hexagonal La2O3 [P-3m1, no. 164], oxygen divacancy, charge +1, spin 1/2, on the O site with 6 La at a mean 2.73 Å and the O site with 4 La at a mean 2.39 Å, about Cs symmetry, nucleus: La with 6 O at 2.32 to 2.76 Å, 6.82 Å from the atom with the most spin, mean of 2 alike by hybrid DFT (HSE06) (remark: hardly checked against measurements for such a metal; the orbital term is left out, and may be large; the isotropic part lacks core polarization) => principal ¹³⁹La hyperfine value (smallest in size) 94.1 MHz, principal ¹³⁹La hyperfine value (middle in size) 95.1 MHz, principal ¹³⁹La hyperfine value (largest in size) 142 MHz